Simulation summary

Q: What does DFT (r2SCAN) give for pyrite-type magnesium peroxide?
A: The volumetric mass density is 3.31 g/cc, the signed distance to the hull of all other phases (positive above) is 121 meV atom⁻¹ and the E_coh is 4.33 eV per atom.
As measured, it has a density of 3.3 g/cm³ and a cohesive energy of 303.6 kcal/mol (single crystal, atomization enthalpy at 298.15 K).

Task: estimate the r2SCAN+rVV10 result for Sr2HfSe4 (#55).
Answer: volumetric mass density 5.70 g/cc, signed distance to the hull of all other phases (positive above) 39 meV atom⁻¹ and E_coh 5.04 eV per atom

Q: What does DFT (r2SCAN) give for BeGa2O4 (#148)?
A: The volumetric mass density is 4.51 g/cc, the signed distance to the hull of all other phases (positive above) is 16 meV atom⁻¹ and the E_coh is 5.27 eV per atom.

Task: estimate the DFT (r2SCAN) result for Na2BaO (#129).
Answer: volumetric mass density 2.85 g/cc, signed distance to the hull of all other phases (positive above) 34 meV atom⁻¹, E_coh 3.10 eV per atom and density of states at the Fermi energy 0.26 per eV per atom

Q: What does DFT (r2SCAN) give for Au3ScO6 (#12)?
A: The volumetric mass density is 8.96 g/cc and the E_coh is 4.23 eV per atom.

Q: What does DFT (r2SCAN) give for TaVCo2Si2 (#26)?
A: The volumetric mass density is 9.04 g/cc, the signed distance to the hull of all other phases (positive above) is 13 meV atom⁻¹, the E_coh is 5.84 eV per atom and the density of states at the Fermi energy is 0.24 per eV per atom.

Task: estimate the vdW-DF-cx result for 1T-hafnium disulphide (#164).
Answer: volumetric mass density 6.18 g/cc and signed distance to the hull of all other phases (positive above) -61 meV atom⁻¹
Experimentally, it has a density of 6.03 g/cm³ (hexagonal, theoretical density).

Task: estimate the DFT (r2SCAN) result for W2CuGaAl4 (#115).
Answer: volumetric mass density 8.80 g/cc, signed distance to the hull of all other phases (positive above) 22 meV atom⁻¹, E_coh 4.79 eV per atom and density of states at the Fermi energy 0.10 per eV per atom

Task: estimate the DFT (r2SCAN) result for InZrSe3 (#148).
Answer: volumetric mass density 4.73 g/cc, signed distance to the hull of all other phases (positive above) 94 meV atom⁻¹ and E_coh 4.26 eV per atom

Task: estimate the DFT (r2SCAN) result for ZnBe2O3 (#36).
Answer: volumetric mass density 4.44 g/cc and E_coh 5.44 eV per atom

Q: What does DFT (r2SCAN) give for Zn3Ge2 (#167)?
A: The volumetric mass density is 6.45 g/cc, the signed distance to the hull of all other phases (positive above) is 199 meV atom⁻¹, the E_coh is 2.24 eV per atom and the density of states at the Fermi energy is 0.29 per eV per atom.

Task: estimate the DFT (r2SCAN) result for Lu2Sc4SiS5 (Cmcm).
Answer: volumetric mass density 5.22 g/cc, signed distance to the hull of all other phases (positive above) 28 meV atom⁻¹, E_coh 5.59 eV per atom and density of states at the Fermi energy 0.39 per eV per atom

Q: What does r2SCAN+rVV10 give for ordered W0.5Mo0.5S2 (#187)?
A: The volumetric mass density is 6.18 g/cc, the signed distance to the hull of all other phases (positive above) is 8 meV atom⁻¹ and the E_coh is 5.40 eV per atom.

Q: What does SCAN give for LiTcO2 (#166)?
A: The volumetric mass density is 6.57 g/cc and the density of states at the Fermi energy is 0.22 per eV per atom.

Q: What does DFT (r2SCAN) give for TiV3C4 (#166)?
A: The volumetric mass density is 5.62 g/cc, the signed distance to the hull of all other phases (positive above) is 51 meV atom⁻¹, the E_coh is 6.79 eV per atom and the density of states at the Fermi energy is 0.50 per eV per atom.

Task: estimate the DFT (r2SCAN) result for LiErHg2 (#225).
Answer: volumetric mass density 11.23 g/cc, signed distance to the hull of all other phases (positive above) -18 meV atom⁻¹ and density of states at the Fermi energy 0.53 per eV per atom